Within r2SCAN, Sr2ScGaS5 (No. 36) (at a temperature of 300 K) is found to have a median MFP of heat-carrying phonons of 22 nm, a median v_g of heat-carrying phonons of 2.5 km/s and a median heat-carrier lifetime of 9.0 ps. MgCrF4 (No. 15) (at a temperature of 600 K) was studied in r²SCAN+U, where its median MFP of heat-carrying phonons equals 4.8 nm, its median v_g of heat-carrying phonons equals 2.6 km/s and its median heat-carrier lifetime equals 1.7 ps. KPrSiSe4 (No. 4) (at a temperature of 600 K) was studied in r²SCAN+rVV10, where its median MFP of heat-carrying phonons equals 6.4 nm, its median v_g of heat-carrying phonons equals 1.6 km/s and its median heat-carrier lifetime equals 3.5 ps. Within r2SCAN, Y2CuP2O (No. 12) (at a temperature of 300 K) is found to have a median MFP of heat-carrying phonons of 40 nm, a median v_g of heat-carrying phonons of 2.9 km/s and a median heat-carrier lifetime of 12 ps. Within r2SCAN, Li2AlO(BO3) (No. 14) (at a temperature of 300 K) is found to have a median MFP of heat-carrying phonons of 52 nm, a median v_g of heat-carrying phonons of 3.9 km/s and a median heat-carrier lifetime of 12 ps. Within r2SCAN, CdSiN2 (No. 122) (at a temperature of 600 K) is found to have a median MFP of heat-carrying phonons of 98 nm, a median v_g of heat-carrying phonons of 3.8 km/s and a median heat-carrier lifetime of 24 ps. Within r²SCAN+rVV10, PtSnS4 (No. 10) (at a temperature of 300 K) is found to have a median MFP of heat-carrying phonons of 110 nm, a median v_g of heat-carrying phonons of 3.0 km/s and a median heat-carrier lifetime of 29 ps. Zn2Ti3O8 (P4332) (at 300 K) was studied in r2SCAN, where its median MFP of heat-carrying phonons equals 140 nm, its median v_g of heat-carrying phonons equals 3.6 km/s and its median heat-carrier lifetime equals 35 ps. Within r2SCAN, Cu2V2O7 (No. 2) (at a temperature of 300 K) is found to have a median MFP of heat-carrying phonons of 22 nm, a median v_g of heat-carrying phonons of 2.7 km/s and a median heat-carrier lifetime of 7.3 ps. ramsdellite MnO2 (Pnma) (at 600 K) was studied in r²SCAN+U, where its median MFP of heat-carrying phonons equals 34 nm, its median v_g of heat-carrying phonons equals 4.1 km/s and its median heat-carrier lifetime equals 7.4 ps. LaVO4 (P4/nbm) (at 600 K) was studied in r2SCAN, where its median MFP of heat-carrying phonons equals 7.3 nm, its median v_g of heat-carrying phonons equals 2.9 km/s and its median heat-carrier lifetime equals 2.4 ps. Within r2SCAN, Mg2CdO3 (No. 9) (at a temperature of 600 K) is found to have a median MFP of heat-carrying phonons of 53 nm, a median v_g of heat-carrying phonons of 3.0 km/s and a median heat-carrier lifetime of 16 ps. Bi3FeO7 (No. 4) (at a temperature of 300 K) was studied in r²SCAN+U, where its median MFP of heat-carrying phonons equals 28 nm, its median v_g of heat-carrying phonons equals 2.0 km/s and its median heat-carrier lifetime equals 13 ps. Within r2SCAN, AlH3 (R-3c) (at 600 K) is found to have a median MFP of heat-carrying phonons of 25 nm, a median v_g of heat-carrying phonons of 5.2 km/s and a median heat-carrier lifetime of 5.4 ps. Within r2SCAN, SrGeIrO6 (No. 163) (at a temperature of 600 K) is found to have a median MFP of heat-carrying phonons of 14 nm, a median v_g of heat-carrying phonons of 2.7 km/s and a median heat-carrier lifetime of 5.4 ps. GdMoO4F (No. 14) (at a temperature of 300 K) was studied in r2SCAN, where its median MFP of heat-carrying phonons equals 23 nm, its median v_g of heat-carrying phonons equals 2.4 km/s and its median heat-carrier lifetime equals 7.7 ps. cinnabar (HgS) (at a temperature of 300 K) was studied in r²SCAN+rVV10, where its median MFP of heat-carrying phonons equals 15 nm, its median v_g of heat-carrying phonons equals 1.1 km/s and its median heat-carrier lifetime equals 13 ps. Y2Bi4S9 (No. 165) (at a temperature of 300 K) was studied in r²SCAN+rVV10, where its median MFP of heat-carrying phonons equals 43 nm, its median v_g of heat-carrying phonons equals 1.7 km/s and its median heat-carrier lifetime equals 22 ps. Within r²SCAN+U, Zn2CoWO6 (R3) (at 300 K) is found to have a median MFP of heat-carrying phonons of 20 nm, a median v_g of heat-carrying phonons of 2.6 km/s and a median heat-carrier lifetime of 6.3 ps. Within r²SCAN+rVV10, Ba2ZnS3 (No. 62) (at a temperature of 300 K) is found to have a median MFP of heat-carrying phonons of 34 nm, a median v_g of heat-carrying phonons of 2.2 km/s and a median heat-carrier lifetime of 13 ps. Within r²SCAN+U, BaMn3(PO4)3 (No. 74) (at a temperature of 600 K) is found to have a median MFP of heat-carrying phonons of 11 nm, a median v_g of heat-carrying phonons of 2.7 km/s and a median heat-carrier lifetime of 3.3 ps. Within r²SCAN+U, MgNiO2 (No. 123) (at a temperature of 600 K) is found to have a median MFP of heat-carrying phonons of 57 nm, a median v_g of heat-carrying phonons of 4.7 km/s and a median heat-carrier lifetime of 10 ps. Ca4As2Se (Fd-3m) (at 600 K) was studied in r²SCAN+rVV10, where its median MFP of heat-carrying phonons equals 23 nm, its median v_g of heat-carrying phonons equals 2.0 km/s and its median heat-carrier lifetime equals 10 ps. Ba4Ir3NbO12 (No. 166) (at a temperature of 600 K) was studied in r2SCAN, where its median MFP of heat-carrying phonons equals 9.4 nm, its median v_g of heat-carrying phonons equals 2.3 km/s and its median heat-carrier lifetime equals 4.2 ps.